DFT results

DFT-HSE06 run on Mg2W3O8 (space group P63mc) finished: average volume per atom = 11.0 Å^3/atom